Simulation summary

ordered Cd$_{0.5}$Zn$_{0.5}$Te (P3m1), -2.4% biaxial strain in (0001), no Poisson relaxation; bond-order (force field); lowest optical phonon at the zone centre (negative if imaginary) 61.54 cm⁻¹
ordered MoSe$_{0.25}$Te$_{1.75}$ (P3m1); rVV10; lowest optical phonon at the zone centre (negative if imaginary) 15.43 cm⁻¹
Ga2InBAs4 (Pm); PET-OMAD-S (machine-learned potential); lowest optical phonon at the zone centre (negative if imaginary) 35.15 cm⁻¹
ordered Ge$_{0.75}$Si$_{0.25}$ (P3m1), under biaxial strain of -1.5% in the (0001) plane; PET-OMat-S (machine-learned potential); lowest optical phonon at the zone centre (negative if imaginary) 52.22 cm⁻¹
NbTiZrN$_{3}$ (I4mm); PET-OMat-S (machine-learned potential); lowest optical phonon at the zone centre (negative if imaginary) 131.8 cm⁻¹
Ru$_{2}$TaTi (P4/mmm), -1% uniaxial strain parallel to [001]; PET-OMat-S (machine-learned potential); lowest optical phonon at the zone centre (negative if imaginary) 127.6 cm⁻¹
WV (Cmmm); LDA; lowest optical phonon at the zone centre (negative if imaginary) 224.1 cm⁻¹
MgSrBr$_{4}$ (P4/mmm); PBEsol (remark: doubtful); lowest optical phonon at the zone centre (negative if imaginary) -57.16 cm⁻¹
indium monotelluride, sheet; MACE-MPA-0 (machine-learned potential); lowest optical phonon at the zone centre (negative if imaginary) 32.32 cm⁻¹
copper(I) bromide (Pa$\bar{3}$); PBE; lowest optical phonon at the zone centre (negative if imaginary) 42.08 cm⁻¹
LiInTe2 (P3m1), +0.75% biaxial strain in the (0001) plane; PET-MAD-S 1.6 (machine-learned potential); lowest optical phonon at the zone centre (negative if imaginary) 35.85 cm⁻¹
GaReBe$_{4}$ (F$\bar{4}$3m); MACE-MPA-0 (machine-learned potential); lowest optical phonon at the zone centre (negative if imaginary) 165.3 cm⁻¹
TaZrN$_{2}$ (P$\bar{6}$m2), -2.25% [11$\bar{2}$0] uniaxial strain, lateral dimensions fixed; PET-MAD-S 1.6 (machine-learned potential); lowest optical phonon at the zone centre (negative if imaginary) 158.8 cm⁻¹
B$_{2}$S$_{2}$Te (I4$_{1}$md), 4.5 GPa; PBE; lowest optical phonon at the zone centre (negative if imaginary) 98.19 cm⁻¹; mean electronic relative permittivity 8.908; long-wavelength refractive index (mean over directions) 2.985
Mn$_{2}$CsP$_{2}$ (I4/mmm); LDA (remark: doubtful: the run may have ended in a false, metastable or unconverged electronic or spin state); lowest optical phonon at the zone centre (negative if imaginary) 78.55 cm⁻¹
aluminum niobate (P2/c); PBEsol; lowest optical phonon at the zone centre (negative if imaginary) 153.8 cm⁻¹; mean electronic relative permittivity 5.046; long-wavelength refractive index (mean over directions) 2.246
Ga$_{2}$SiTe (P3m1), under biaxial strain of +2% in the (0001) plane; PBE+D3(BJ); lowest optical phonon at the zone centre (negative if imaginary) 42.16 cm⁻¹
NiCo$_{6}$Fe$_{2}$Si$_{3}$ (I4/mmm); MACE-MPA-0 (machine-learned potential); lowest optical phonon at the zone centre (negative if imaginary) 98.63 cm⁻¹
hexagonal-diamond germanium (P6$_{3}$/mmc), +2.4% biaxial strain in (0001), no Poisson relaxation; LDA; lowest optical phonon at the zone centre (negative if imaginary) 56.42 cm⁻¹
Cd$_{3}$BeO$_{4}$ (Cm); MACE-MPA-0 (machine-learned potential); lowest optical phonon at the zone centre (negative if imaginary) -291.2 cm⁻¹
ordered MoS$_{0.5}$Se$_{1.5}$, sheet, strained +2.25% along both in-plane axes; LDA; lowest optical phonon at the zone centre (negative if imaginary) 111.5 cm⁻¹
CdCaBr$_{4}$ (P2/m); PBE+D4; lowest optical phonon at the zone centre (negative if imaginary) 49.66 cm⁻¹
rutile tin dioxide, +3% uniaxial strain parallel to [001]; SevenNet-0 (machine-learned potential); lowest optical phonon at the zone centre (negative if imaginary) 116.8 cm⁻¹
NiRu$_{2}$Si$_{6}$ (Immm); SevenNet-l3i5 (machine-learned potential); lowest optical phonon at the zone centre (negative if imaginary) 95.22 cm⁻¹